First-principles data

formula, space group, case, method, result
CsAuSeS, Pmc2₁, 2 + 2 superlattice, sX-LDA, calculated electronic band gap 1.54 eV
Li₂RuIrNi₂Ga₂, P4̄m2, 2 + 2 superlattice, DFT (PBEsol), heat of formation -0.25 eV atom⁻¹
chalcopyrite AgInS₂, -, -, DFT (PBEsol), heat of formation -0.43 eV atom⁻¹
ordered Mg₀.₂₅Hg₀.₂₅Cd₀.₅Se, I4̄, 1 + 1 superlattice, rSCAN, V/N 28.4 Å3/atom
ZnHfO3, R3c, -, MS-B86bl, m_e* 0.39 m_e
Hf2Ni3CuGa2, P3m1, -, DFT (PBEsol), heat of formation -0.56 eV atom⁻¹
LuHfMnNi₂, Pmmm, 1 + 1 superlattice, DFT (PBEsol), V/N 15.8 Å3/atom
USb₂O₆, C2/m, -, HSE06+D3(BJ), calculated electronic band gap 2.68 eV
W₄Ir₂PtAg, Pmm2, -, DFT (PBEsol), heat of formation -0.06 eV atom⁻¹
ordered Hf₀.₅Ti₀.₅In₀.₅Al₀.₅, P4mm, -, PET-OMat-S (machine-learned potential), compression modulus 99 GPa
CaFe₂Ni₃, P6/mmm, -, r2SCAN meta-GGA, a-axis lattice constant 5.079 Å; length of lattice vector c 3.813 Å; volumetric mass density 6.390 g/cm³; mean nearest-neighbor separation 2.493 Å; average nearest-neighbor distance around Fe (CN = 6) 2.405 Å
B2 PtAl, -, -, r2SCAN meta-GGA, "near-Fermi-level density of states (DOS, window half-width ≈ 0.4 eV) 0.323 states/eV per atom"